Calculated properties

anti-CdI2-type Ta₂C, strained +3.38% in shear between [11̄00] and [0001] | PBEsol (remark: doubtful: two programs disagree under PBEsol) | reflectance at 589 nm: 47.36 % | extinction coefficient at 589 nm: 2.549 | extinction coefficient at 193 nm: 2.065
18R-ZnS | HSE06 | reflectance at 589 nm: 17.18 % | refractive index at 589 nm: 2.416 | refractive index at 193 nm: 3.124 | extinction coefficient at 193 nm: 1.091 [measured: ZnS (sphalerite, F-43m): refractive index = 2.35 (at 589 nm)]
Fe₄AlSi₃ [No. 123] | r2SCAN | reflectance at 589 nm: 46.46 % | refractive index at 589 nm: 4.071 | extinction coefficient at 589 nm: 2.168 | refractive index at 193 nm: 3.107 | extinction coefficient at 193 nm: 1.706
In₂GaAs₃ [No. 12] | PBEsol | reflectance at 589 nm: 62.10 % | refractive index at 589 nm: 4.368 | extinction coefficient at 589 nm: 4.158 | refractive index at 193 nm: 0.927 | extinction coefficient at 193 nm: 2.171
TiCo2CuAlGa [Pmm2], Pmm2 order with 50% unlike pairs | PBEsol | reflectance at 589 nm: 53.75 % | refractive index at 589 nm: 4.102 | extinction coefficient at 589 nm: 3.073 | refractive index at 193 nm: 1.520 | extinction coefficient at 193 nm: 2.346
Ba₂Sc₂Sn₂O [No. 139], lattice fixed to that of Ba₂Y₂Sn₂O | r2SCAN | reflectance at 589 nm: 38.69 % | refractive index at 589 nm: 3.212 | extinction coefficient at 589 nm: 1.793 | refractive index at 193 nm: 0.934 | extinction coefficient at 193 nm: 1.578
Cu₂C₂N₂SeS [No. 156] | HSE06+BSE | reflectance at 589 nm: 17.42 % | refractive index at 589 nm: 2.433
Nb₂MoWSe₈ [No. 6], biaxially strained by -1% in the (001) plane | r2SCAN+D3(BJ) | reflectance at 589 nm: 35.75 % | refractive index at 589 nm: 3.880 | extinction coefficient at 589 nm: 0.584 | refractive index at 193 nm: 1.807 | extinction coefficient at 193 nm: 2.258
Pd₅PbAs [No. 123], biaxially strained by -1.6% in the (001) plane | r2SCAN | reflectance at 589 nm: 64.64 % | refractive index at 589 nm: 2.873 | extinction coefficient at 589 nm: 4.184 | refractive index at 193 nm: 1.515 | extinction coefficient at 193 nm: 1.752
HgSnSe [No. 129] | r2SCAN | reflectance at 589 nm: 56.35 % | refractive index at 193 nm: 0.775 | extinction coefficient at 193 nm: 1.569
HgO [No. 216] | MS-PBEl | reflectance at 589 nm: 21.98 % | refractive index at 589 nm: 2.338 | extinction coefficient at 589 nm: 0.919 | refractive index at 193 nm: 1.893 | extinction coefficient at 193 nm: 0.381 [measured: HgO (montroydite, Pnma): refractive index = 2.5 (at 589 nm)]
YAuZn₄ [No. 216], lattice fixed to that of YRhZn₄ | r2SCAN | reflectance at 589 nm: 66.14 % | refractive index at 589 nm: 3.672 | extinction coefficient at 589 nm: 4.642 | refractive index at 193 nm: 0.953 | extinction coefficient at 193 nm: 2.086